Simulation summary

harmonic transition-state theory on optB88-vdW//rev-vdW-DF2 run on elementary step SiFCH₃* → CH₃* + SiF* on Si-terminated PtSi(011) (b < a < c setting) (remark: the same calculation in rev-vdW-DF2 missed its lab check on barriers) finished: log10 of the forward rate constant in s⁻¹ at 200 °C = 0.3, log10 of the forward rate constant in s⁻¹ at 300 °C = 2.4, log10 of the forward rate constant in s⁻¹ at 400 °C = 3.9, log10 of the reverse rate constant in s⁻¹ at 300 °C, per site at unit coverages = -1.6
optB88-vdW//rev-vdW-DF2 run on MoSi2 (space group I4/mmm), (211) surface, outer planes as cut: Si/Si/Mo/Si at depths of 0.0/0.5/0.9/1.4 Å, axes: 3.2 × 3.2 × 7.9 Å (remark: not checked against measurements) finished: surface energy γ (at mid-range chemical potentials) = 2.46 J/m2
r2SCAN-D4/SMD//B3LYP-D4 run on aqueous cleavage of the Si-O bond of SiF2-O in the ring SiF2O(SiH2O)4 (a cluster model of SiO2) by HF2⁻, associative attack at 1 molar etchant, with 3 more water molecules included explicitly (remark: this method missed its lab check) finished: ΔG‡ at 25 °C (maximum rise in G from the reactants or any prior minimum) = 23.3 kJ mol⁻¹, log10 k (Eyring, per bond, k in s⁻¹, 25 °C, 1 M etchant) = 8.7
DD-PBE0 on HSE06 geometries run on alpha-aluminum oxide, carbon replacing oxygen (C_O), charge -1, spin 1/2, about C2 symmetry, nucleus: Al with 5 O at 1.87 to 2.10 Å and 1 C at 1.96 Å, 1.96 Å from the atom with the most spin, mean of 2 alike finished: ²⁷Al quadrupolar coupling constant = -11.9 MHz, site spin magnetisation (Voronoi-cell integration) = 0.031 electrons
r2SCAN-D4//ωB97X-D3(BJ) run on the gas-phase dissociative ionization e⁻ + Hdmpd → (CH3)2CCHC(CH2)2 + H⁺ + 2 e⁻, parent molecule: 2,4-dimethyl-1,3-pentadiene finished: reaction threshold energy from thermochemistry at 0 K = 17.11 eV
ωB97M-V//r2SCAN+rVV10 run on α-cristobalite SiO₂(101) with 4.9 single Si-OH groups per nm², reaction O-GaMe2* → O-Ga(CH2)* + CH4 (hydrogen transfer between ligands; following O-H* + GaMe3 → O-GaMe2* + CH4; the grafted Ga is bonded to one O and one OH of the surface), cell cross-section 1.63 nm² parallel to the surface (remark: not checked against measurements; other bonds change too) finished: energy of reaction to the separated products = -0.28 eV, ΔE_rxn (adsorbed products, before desorption) = -0.43 eV, desorption energy E_des (gaseous product) = 0.15 eV
LAK on r2SCAN geometries run on amorphous In-Ga-Zn oxide (In:Ga:Zn = 2:3:1), In atom (neighbours O at 2.13, 2.13, 2.14, 2.17 and 2.19 Å; nearest metal In at 3.22 Å; 4.53 Å from the defect) at an O vacancy (charge +1; the missing O was bonded to 2 Ga and 1 Zn; nearest metals Ga at 1.8 Å, Zn at 2.0 Å, In at 2.5 Å, Ga at 3.0 Å and Zn at 3.2 Å) (remark: not checked against measurements; a learned potential made the glass; it may ionize in a larger cell; the isotropic part lacks core polarization; this form is never the stable one in HSE06) finished: ¹¹⁵In isotropic hyperfine coupling constant = 147 MHz, ¹¹⁵In HFCC (smallest-magnitude principal component) = 144 MHz, ¹¹⁵In hyperfine interaction along the principal axis of second-strongest coupling = 144 MHz, ¹¹⁵In hyperfine coupling tensor principal component (largest in magnitude) = 153 MHz
optB88-vdW//rev-vdW-DF2 run on decomposition of adsorbed CH₃NH to adsorbed CH₃ and adsorbed NH on Hf/N-terminated HfN(100) (remark: not checked against measurements; the program warned about an electronic state) finished: reaction energy with each species adsorbed separately = -0.19 eV
HSE06-D3(BJ)//r2SCAN+rVV10 with a CCSD(T) cluster correction run on Ge(111), with one H on each top Ge atom, etch step (*Ge)3GeH + H2O(g) + H2O(g) → (*Ge)3Ge(OH) + H2(g) + H2O(g) (H2O replacing H, with a second H2O as the proton's relay), 1.25 nm² cell (remark: not checked against measurements) finished: total adsorption energy of the two co-adsorbed reactants (negative for exothermic adsorption) = -0.43 eV, E(separated products) − E(separated reactants) = 0.07 eV, relative energy of the adsorbed product state (separated reactants = 0) = -0.31 eV, product desorption energy (total for both gas molecules) = 0.37 eV
DLPNO-CCSD(T)/CBS//B3LYP-D4 plus ωB97M-V/SMD solvation run on SiH₃-SiH₃/HF₂⁻ etch reaction (silicon cluster model, Si-Si bond breaking, aqueous), associative attack at 1 molar etchant, with 3 more water molecules included explicitly (remark: this method missed its lab check; the change with temperature is unreliable) finished: log10 k (Eyring, per bond, k in s⁻¹, 80 °C, 1 M etchant) = -3.6
RPBE ΔSCF on r2SCAN+rVV10 geometries run on bare cubic TaN(100), distorted, C atom (bonded to 3 F and C; one of 2 alike) of intact adsorbed hexafluoroacetylacetone (enol), coverage 0.65 per nm² (remark: not checked against measurements; the thin slab distorts; the surface is metastable, as it has a lower form; the slab is probably too thin, so it may be 0.4 eV off) finished: core-level C 1s binding-energy shift (relative to C bonded to 3 F and C in gaseous Hhfac, 1.34, 1.34, 1.34 and 1.52 Å from its heavy neighbours, after adding the adsorbate-free surface's work function) = -3.51 eV
LAK ΔSCF on r2SCAN geometries run on non-crystalline In-Zn oxide of metal composition In:Zn = 5:1, Zn atom (neighbours O at 1.84, 1.88 and 1.97 Å; nearest metal In at 3.20 Å; 3.71 Å from the defect) at interstitial H (charge +1; as a hydroxyl; nearest metals In at 2.4 Å, In at 2.5 Å, In at 2.6 Å, In at 2.8 Å and In at 3.3 Å) (remark: not checked against measurements; a learned potential made the glass; without the cell's charged background, about 0.2 eV higher per unit of positive charge) finished: Zn 2p chemical shift in binding energy, referenced to the average of all Zn sites in the defect-free film = 0.34 eV
ωB97M-V//ωB97X-D3(BJ) run on gas-phase dissociation Ru(allyl)2(CO)⁺ → Ru(allyl)(CO)⁺ + allyl (remark: not checked against measurements) finished: 0 K dissociation energy = 2.99 eV
r2SCAN run on an O vacancy with added Se near the interface of amorphous SiO2 on amorphous InGaZnO4 (model 2), 0.5 Å into the amorphous InGaZnO4 from interface 1 (remark: one site in one model; includes a wider rearrangement of the stack; not checked against measurements) finished: energy gain on capture of a free Se atom (positive if bound) without change of the charge state +1 = 3.38 eV, energy gain on capture of a free Se atom (positive if bound) without change of the charge state 0 = 4.63 eV
RPBE//rev-vdW-DF2 run on adsorbed Mo(CO)₆ on Mo(110) with preadsorbed NH at 9.1 per nm², 1.75 nm² of surface per periodic cell (remark: the same calculation in rev-vdW-DF2 missed its lab check on clean surfaces) finished: adsorption energy (negative values indicate binding) = -0.90 eV, adsorption energy difference from the bare surface (positive if weaker) = 1.16 eV
harmonic transition-state theory on optB88-vdW//rev-vdW-DF2 run on elementary step SiBr₂I* → SiBrI* + Br* on the Si-terminated (210) surface of TiSi (cell with b < c < a) (remark: the same calculation in rev-vdW-DF2 missed its lab check on barriers; the saddle is mainly another motion than the bond's breaking) finished: log10 of the forward rate constant in s⁻¹ at 200 °C = 11.9, log10 of the forward rate constant in s⁻¹ at 300 °C = 12.0, log10 of the forward rate constant in s⁻¹ at 400 °C = 12.1, log10 of the reverse rate constant in s⁻¹ at 300 °C, per site at unit coverages = 9.4
HSE06 on r2SCAN geometries run on amorphous In-Ga-Zn-O (In:Ga:Zn = 4:1:1), O atom (bonded to 2 In and 1 Ga; 3.98 Å from the defect) at an O vacancy holding one H (charge -1; as H on metal; the missing O was bonded to 2 In and 1 Ga; nearest metals In at 1.7 Å, In at 1.8 Å, In at 2.1 Å, In at 3.0 Å and In at 3.6 Å) (remark: such values missed their lab check; a learned potential made the glass; it may ionize in a larger cell; metals trap two of the electrons, and in HSE06 such forms are almost never as stable as charge +1) finished: electric quadrupole coupling constant C_Q of the O-17 nucleus = 5.20 MHz
r2SCAN-D4//ωB97X-D3(BJ) run on the gas-phase dissociation GaH → Ga + H (remark: not checked against measurements) finished: bond dissociation energy at 0 K = 2.74 eV
ωB97X-D3(BJ) run on the reactant complex of the gas-phase reaction HfCp2Cl2 + Si(OH)(CH3)(OSiH3)2 → Hf(OSi(CH3)(OSiH3)2)CpCl2 + CpH, singlet; second reactant: a molecular model of a silanol beside a methyl; surface modeled: a low-k organosilicate finished: H-C bond distance (bond that forms during the reaction) = 3.11 angstrom, H-C MBO (bond formed on reaction) = 0.00
optB88-vdW//rev-vdW-DF2 run on CH₃NC(CH₃)NCH* + O* → CH₃NC(CH₃)NC* + OH* on Ir(111) (remark: the same calculation in rev-vdW-DF2 missed its lab check) finished: Ea relative to separately adsorbed reactants = 1.48 eV
HSE06//r2SCAN+rVV10 run on surface formed by adsorbing 4.4 HF per nm² on hydroxylated MgO(111) with 13.1 bridging OH groups per nm², reaction HF(g) → HF(surface, split or whole), simulation cell with a 0.92 nm² cross-section parallel to the surface (remark: not checked against measurements; a rebuilt layer, which a real surface needn't reach) finished: avg. reaction energy, zero to current coverage = -1.41 eV, average reaction energy from 2.2 per nm² to this coverage = -1.42 eV
r2SCAN+rVV10//rev-vdW-DF2 run on the reaction SiCl2I2* → SiClI2* + Cl* on Ni-terminated δ-Ni2Si(100) (axes b < a < c) (remark: not checked against measurements; a bond is so stretched that an adsorbate may be little more than its pieces) finished: reaction energy with each species adsorbed separately = -1.64 eV
a collision-limit estimate on ωB97M(2)//PBE0-D3(BJ) run on gas-phase reaction ZnHI → ZnH + I (remark: not checked against measurements) finished: log10 of an upper bound on the high-pressure rate constant in s⁻¹ at 200 °C = -21.2, log10 of an upper bound on the high-pressure rate constant in s⁻¹ at 300 °C = -14.7, log10 of an upper bound on the high-pressure rate constant in s⁻¹ at 400 °C = -10.2
rev-vdW-DF2 run on CHOH* → HCO* + H* on the Ni/Si-terminated NiSi(010) surface (lattice parameters b < a < c) finished: O-H bond length in the transition state (breaking bond) = 1.39 angstrom, abs(ν_imag) at the TS, rigid slab = 1100 cm-1, net Bader charge on the adsorbate in the activated complex = -1.45 e, ΔE_ZPE‡ for the forward reaction = -0.22 eV